Calculated properties

According to DFT-r2SCAN, Sb-121 Mossbauer data on orthorhombic La12Co5Sb (Immm, no. 71) has an isomer shift (IS) at the Sb site relative to InSb of 1.06 mm/s, an antimony nuclear quadrupole coupling e²Qq of 2.31 mm/s, a main component V_zz of the EFG tensor at Sb of -5.26 ×10²¹ V/m² and a (V_xx − V_yy)/V_zz at the Sb site of 0.03.
According to DFT-r2SCAN, Sb-121 Mossbauer data on cubic Ra2EuSbO6 (Fm-3m, no. 225) has an isomer shift (IS) at the Sb site relative to InSb of 8.02 mm/s, an antimony nuclear quadrupole coupling e²Qq of 0.02 mm/s, a main component V_zz of the EFG tensor at Sb of -0.051 ×10²¹ V/m² and a (V_xx − V_yy)/V_zz at the Sb site of 0.00.
At the DFT-r2SCAN level, Sb-121 Mossbauer data on tetragonal Pt6CuSb (P4/mmm, no. 123) shows an isomer shift (IS) at the Sb site relative to InSb of -0.30 mm/s, an antimony nuclear quadrupole coupling e²Qq of -1.52 mm/s, a main component V_zz of the EFG tensor at Sb of 3.47 ×10²¹ V/m² and a (V_xx − V_yy)/V_zz at the Sb site of 0.00.
At the DFT-r2SCAN level, Sb-121 Mossbauer data on tetragonal Nb8Co2PdSb4 (I-42m, no. 121) shows an isomer shift (IS) at the Sb site relative to InSb of 2.23 mm/s and a (V_xx − V_yy)/V_zz at the Sb site of 0.78.
According to r2SCAN+rVV10, Sb-121 Mossbauer data on triclinic FeSb2F12 (P-1, no. 2) has an isomer shift (IS) at the Sb site relative to InSb of 9.65 mm/s, an antimony nuclear quadrupole coupling e²Qq of -2.19 mm/s, a main component V_zz of the EFG tensor at Sb of 5.01 ×10²¹ V/m² and a (V_xx − V_yy)/V_zz at the Sb site of 0.26.
According to r2SCAN+rVV10, Sb-121 Mossbauer data on monoclinic SbSe (C2/m, no. 12) has an isomer shift (IS) at the Sb site relative to InSb of -4.35 mm/s, an antimony nuclear quadrupole coupling e²Qq of 11.57 mm/s, a main component V_zz of the EFG tensor at Sb of -26.4 ×10²¹ V/m² and a (V_xx − V_yy)/V_zz at the Sb site of 0.46.
According to r2SCAN+rVV10, the 121Sb Mössbauer spectrum of RbHgSbCl6 (P312) has an isomer shift (IS) at the Sb site relative to InSb of -10.88 mm/s, an antimony nuclear quadrupole coupling e²Qq of -0.02 mm/s, a main component V_zz of the EFG tensor at Sb of 0.054 ×10²¹ V/m² and a (V_xx − V_yy)/V_zz at the Sb site of 0.00.
According to r2SCAN+rVV10, Sb-121 Mossbauer data on monoclinic NH4SbF6 (C2/c, no. 15) has an isomer shift (IS) at the Sb site relative to InSb of 9.93 mm/s, an antimony nuclear quadrupole coupling e²Qq of 1.09 mm/s, a main component V_zz of the EFG tensor at Sb of -2.49 ×10²¹ V/m² and a (V_xx − V_yy)/V_zz at the Sb site of 0.70.
At the DFT-r2SCAN level, Sb-121 Mossbauer data on tetragonal Sc5Cu2Sb (I4/mcm, no. 140) shows an isomer shift (IS) at the Sb site relative to InSb of 1.86 mm/s, an antimony nuclear quadrupole coupling e²Qq of 2.13 mm/s, a main component V_zz of the EFG tensor at Sb of -4.86 ×10²¹ V/m² and a (V_xx − V_yy)/V_zz at the Sb site of 0.00.
At the r2SCAN+rVV10 level, Sb-121 Mossbauer data on tetragonal Sn2SbTe (I41/amd, no. 141) shows an isomer shift (IS) at the Sb site relative to InSb of -0.97 mm/s, an antimony nuclear quadrupole coupling e²Qq of 4.18 mm/s, a main component V_zz of the EFG tensor at Sb of -9.54 ×10²¹ V/m² and a (V_xx − V_yy)/V_zz at the Sb site of 0.00.
At the r2SCAN+rVV10 level, Sb-121 Mossbauer data on hexagonal Lu6MoSb2 (P-62m, no. 189) shows an isomer shift (IS) at the Sb site relative to InSb of 1.84 mm/s, an antimony nuclear quadrupole coupling e²Qq of -0.02 mm/s, a main component V_zz of the EFG tensor at Sb of 0.044 ×10²¹ V/m² and a (V_xx − V_yy)/V_zz at the Sb site of 0.00.
According to DFT-r2SCAN, Sb-121 Mossbauer data on hexagonal Ca3Ag3Sb2As (P-62m, no. 189) has an isomer shift (IS) at the Sb site relative to InSb of 1.42 mm/s, an antimony nuclear quadrupole coupling e²Qq of 7.64 mm/s, a main component V_zz of the EFG tensor at Sb of -17.4 ×10²¹ V/m² and a (V_xx − V_yy)/V_zz at the Sb site of 0.00.